{"compound": "gaseous RuF5⁺", "system": "triplet, cation of: ruthenium pentafluoride", "method": "ωB97X-D3(BJ)", "shortest distance from the central ruthenium atom to a ligand fluorine atom [Å]": 1.734, "longest Ru–F distance from the central atom to a ligand [Å]": 1.800, "F-Ru-F bond angle (min.) [degrees]": 90, "∠(F–Ru–F)_max [degrees]": 180}
{"compound": "gaseous RuF5", "method": "PBE0-D3(BJ)", "shortest centre–ligand Ru–F bond length [Å]": 1.783, "maximum Ru-F distance between the central atom and its ligands [Å]": 1.827, "IAO charge on the central Ru [e]": 2.14, "QTAIM charge on the central Ru [e]": 2.51}
{"compound": "gaseous RuF3Cl⁺", "system": "doublet, cation of: chlorotrifluororuthenium", "method": "ωB97X-D3(BJ)", "remark": "a ground state's spin is unsure", "shortest distance from the central ruthenium atom to a ligand fluorine atom [Å]": 1.752, "longest Ru–F distance from the central atom to a ligand [Å]": 1.769, "distance between the ruthenium and chlorine atoms [Å]": 2.114, "smallest chlorine–ruthenium–fluorine angle [degrees]": 100, "maximum bond angle θ(Cl-Ru-F) [degrees]": 103, "F-Ru-F bond angle (min.) [degrees]": 110}